First-principles data

crystal	symmetry	case	functional	remark	isotropic ¹⁴N hfcc [MHz]	¹⁴N anisotropic hyperfine constant b (A∥ = a + 2b) [MHz]	¹⁴N NQCC [MHz]	spin-up minus spin-down electron count in the atom's Voronoi cell [electrons]
hexagonal GaN	-	chromium substituting for gallium, charge -1, spin 2, about C3v symmetry, nucleus: N with 3 Ga at 1.89 to 1.91 Å and 1 Cr at 2.10 Å, 2.1 Å from the atom with the most spin, mean of 3 alike	DD-PBE0 on HSE06 geometries	-	-0.11	-0.34	-1.64	0.050
wurtzite AlN	P63mc	Ca on Al's site next to Sc on Al's site, charge +1, spin 1, about Cs symmetry, nucleus: N with 4 Al at 1.86 to 1.91 Å, 2.79 Å from the atom with the most spin, mean of 2 alike	DD-PBE0 on HSE06 geometries	-	2.13	1.78	-0.11	0.061
h-BN	P6₃/mmc	silicon-beryllium pair (Si_B–Be_B), at the measured lattice, charge -1, spin 1/2, about C1 symmetry, nucleus: N with 3 B at 1.44 to 1.45 Å, 3.78 Å from the atom with the most spin	DD-PBE0 on HSE06 geometries	this charge is never the stable one	2.42	0.41	-0.14	0.011